Calculated properties

| crystal | space group | theory | shear modulus [GPa] | Young's modulus [GPa] | Poisson ratio | density [g/cm³] | hydrostatic bulk modulus [GPa] | universal anisotropy index |
|---|---|---|---|---|---|---|---|---|
| LaNi2P4 | I4/mmm | r2SCAN meta-GGA | 56.3 | 147 | 0.31 | 5.42 | 127 | 0.16 |